DFT results

Formula  Case  Theory  Remark  ΔE_seg (bulk Rh substitutional reference, negative = exothermic segregation) [eV]
fcc Rh symmetric tilt Σ5 (210)/[001] GB with Ag solute  solute on the roomiest Rh site, 0.81 nm² of boundary per solute atom  r²SCAN  this method missed its lab check  -0.81